Computed values

Al4Ge3O12 (No. 23) | a search for surface states (r2SCAN) (remark: may differ on a face or cut of like energy) | computed energy range of the band gap covered by surface states: 0.56 eV | computed extension of filled surface states into the gap from the valence band edge: 0.46 eV | computed band gap narrowing due to unoccupied surface states: 0.10 eV
Be3TeSe2 (No. 36), face: (0 1 0) | a search for surface states (r2SCAN+rVV10) | computed energy range of the band gap covered by surface states: 0.27 eV | computed extension of filled surface states into the gap from the valence band edge: 0.00 eV | computed band gap narrowing due to unoccupied surface states: 0.27 eV
AgAl3As2S2 (No. 115) | a search for surface states (r2SCAN) | computed energy range of the band gap covered by surface states: 0.00 eV | computed extension of filled surface states into the gap from the valence band edge: 0.00 eV | computed band gap narrowing due to unoccupied surface states: 0.00 eV
MgBe2N2 (No. 164) | a search for surface states (r2SCAN) | computed energy range of the band gap covered by surface states: 1.66 eV | computed extension of filled surface states into the gap from the valence band edge: 0.00 eV | computed band gap narrowing due to unoccupied surface states: 1.66 eV
MgBe3Se4 (No. 38), face: (1 0 0) | a search for surface states (r2SCAN+rVV10) | computed energy range of the band gap covered by surface states: 0.13 eV | computed extension of filled surface states into the gap from the valence band edge: 0.00 eV | computed band gap narrowing due to unoccupied surface states: 0.13 eV
MgBe4Se2S3 (Imm2) | a search for surface states (r2SCAN+rVV10) (remark: may differ on a face or cut of like energy) | computed energy range of the band gap covered by surface states: 0.08 eV | computed extension of filled surface states into the gap from the valence band edge: 0.00 eV | computed band gap narrowing due to unoccupied surface states: 0.08 eV
AuScO2 (No. 166) | a search for surface states (r2SCAN) | computed energy range of the band gap covered by surface states: 0.01 eV | computed extension of filled surface states into the gap from the valence band edge: 0.01 eV | computed band gap narrowing due to unoccupied surface states: 0.00 eV
zinc-blende aluminium antimonide, face: (1 1 0), atoms: as cut | a search for surface states (r2SCAN+rVV10) | computed energy range of the band gap covered by surface states: 0.82 eV | computed extension of filled surface states into the gap from the valence band edge: 0.10 eV | computed band gap narrowing due to unoccupied surface states: 0.72 eV
MgZnBe2Te4 (No. 82) | a search for surface states (r2SCAN) | computed energy range of the band gap covered by surface states: 0.15 eV | computed extension of filled surface states into the gap from the valence band edge: 0.00 eV | computed band gap narrowing due to unoccupied surface states: 0.15 eV
MgCdZn2Be4Te8 (No. 81) | a search for surface states (r2SCAN) (remark: may differ on a face or cut of like energy) | computed energy range of the band gap covered by surface states: 0.11 eV | computed extension of filled surface states into the gap from the valence band edge: 0.00 eV | computed band gap narrowing due to unoccupied surface states: 0.11 eV
BeSi4O9 (Ccc2) | a search for surface states (r2SCAN) | computed energy range of the band gap covered by surface states: 0.09 eV | computed extension of filled surface states into the gap from the valence band edge: 0.00 eV | computed band gap narrowing due to unoccupied surface states: 0.09 eV
IrAsS (No. 29) | a search for surface states (r2SCAN) | computed energy range of the band gap covered by surface states: 0.55 eV | computed extension of filled surface states into the gap from the valence band edge: 0.42 eV | computed band gap narrowing due to unoccupied surface states: 0.13 eV
Mg2ZnO3 (No. 164) | a search for surface states (r2SCAN) | computed energy range of the band gap covered by surface states: 0.54 eV | computed extension of filled surface states into the gap from the valence band edge: 0.08 eV | computed band gap narrowing due to unoccupied surface states: 0.47 eV
ordered In0.5Al0.5Se (No. 15) | a search for surface states (r2SCAN+rVV10) | computed energy range of the band gap covered by surface states: 0.00 eV | computed extension of filled surface states into the gap from the valence band edge: 0.00 eV | computed band gap narrowing due to unoccupied surface states: 0.00 eV
CaScAl3O7 (P21/c) | a search for surface states (r2SCAN) | computed energy range of the band gap covered by surface states: 0.59 eV | computed extension of filled surface states into the gap from the valence band edge: 0.59 eV | computed band gap narrowing due to unoccupied surface states: 0.00 eV
ZnSiN2 (Pmc21) | a search for surface states (r2SCAN) | computed energy range of the band gap covered by surface states: 0.70 eV | computed extension of filled surface states into the gap from the valence band edge: 0.09 eV | computed band gap narrowing due to unoccupied surface states: 0.61 eV
CdZnBe2Te4 (No. 82) | a search for surface states (r2SCAN+rVV10) | computed energy range of the band gap covered by surface states: 0.10 eV | computed extension of filled surface states into the gap from the valence band edge: 0.00 eV | computed band gap narrowing due to unoccupied surface states: 0.10 eV
Zn2P2O7 (zinc diphosphate) (No. 15) | a search for surface states (r2SCAN) | computed energy range of the band gap covered by surface states: 0.00 eV | computed extension of filled surface states into the gap from the valence band edge: 0.00 eV | computed band gap narrowing due to unoccupied surface states: 0.00 eV
Mg2Al2GeTe3 (P21) | a search for surface states (r2SCAN) | computed energy range of the band gap covered by surface states: 0.06 eV | computed band gap narrowing due to unoccupied surface states: 0.06 eV
Sn(SO4)2 (stannic sulfate) (No. 205) | a search for surface states (r2SCAN) | computed energy range of the band gap covered by surface states: 1.47 eV | computed extension of filled surface states into the gap from the valence band edge: 1.47 eV | computed band gap narrowing due to unoccupied surface states: 0.00 eV
AgMgBeAlTe4 (No. 7) | a search for surface states (r2SCAN+rVV10) (remark: may differ on a face or cut of like energy) | computed energy range of the band gap covered by surface states: 0.00 eV | computed extension of filled surface states into the gap from the valence band edge: 0.00 eV | computed band gap narrowing due to unoccupied surface states: 0.00 eV
Mg2GaPN4 (No. 31), face: (0 1 0) | a search for surface states (r2SCAN) | computed energy range of the band gap covered by surface states: 0.80 eV | computed extension of filled surface states into the gap from the valence band edge: 0.20 eV | computed band gap narrowing due to unoccupied surface states: 0.60 eV
AgZn2AlTe4 (No. 121) | a search for surface states (r2SCAN+rVV10) (remark: may differ on a face or cut of like energy) | computed energy range of the band gap covered by surface states: 0.00 eV | computed extension of filled surface states into the gap from the valence band edge: 0.00 eV | computed band gap narrowing due to unoccupied surface states: 0.00 eV
Lu4Sn3O12 (P-1) | a search for surface states (r2SCAN) (remark: may differ on a face or cut of like energy) | computed energy range of the band gap covered by surface states: 0.38 eV | computed extension of filled surface states into the gap from the valence band edge: 0.38 eV | computed band gap narrowing due to unoccupied surface states: 0.00 eV
CuAlSi2P4 (No. 82) | a search for surface states (r2SCAN+rVV10) (remark: may differ on a face or cut of like energy) | computed energy range of the band gap covered by surface states: 0.91 eV | computed extension of filled surface states into the gap from the valence band edge: 0.26 eV | computed band gap narrowing due to unoccupied surface states: 0.65 eV
ordered In0.5Al0.5P (No. 31), face: (1 1 0) | a search for surface states (r2SCAN) | computed energy range of the band gap covered by surface states: 0.18 eV | computed extension of filled surface states into the gap from the valence band edge: 0.00 eV | computed band gap narrowing due to unoccupied surface states: 0.18 eV
HgCdAl4Te8 (No. 5) | a search for surface states (r2SCAN+rVV10) | computed energy range of the band gap covered by surface states: 0.53 eV | computed extension of filled surface states into the gap from the valence band edge: 0.31 eV | computed band gap narrowing due to unoccupied surface states: 0.21 eV
MgBeTe2 (No. 33) | a search for surface states (r2SCAN) (remark: may differ on a face or cut of like energy) | computed energy range of the band gap covered by surface states: 0.02 eV | computed extension of filled surface states into the gap from the valence band edge: 0.00 eV | computed band gap narrowing due to unoccupied surface states: 0.02 eV
celestite (strontium sulphate) | a search for surface states (r2SCAN) (remark: may differ on a face or cut of like energy) | computed energy range of the band gap covered by surface states: 0.54 eV | computed extension of filled surface states into the gap from the valence band edge: 0.32 eV | computed band gap narrowing due to unoccupied surface states: 0.22 eV
half-Heusler HfIrSb (No. 216) | a search for surface states (r2SCAN) (remark: may differ on a face or cut of like energy) | computed energy range of the band gap covered by surface states: 1.19 eV | computed extension of filled surface states into the gap from the valence band edge: 0.25 eV | computed band gap narrowing due to unoccupied surface states: 0.94 eV
BaAl4O7 (No. 31) | a search for surface states (r2SCAN) (remark: a learned potential puts a cut that couldn't be used 0.18 J/m² lower) | computed energy range of the band gap covered by surface states: 2.40 eV | computed extension of filled surface states into the gap from the valence band edge: 2.39 eV | computed band gap narrowing due to unoccupied surface states: 0.01 eV
PdP2 (C2/c) | a search for surface states (r2SCAN) | computed energy range of the band gap covered by surface states: 0.57 eV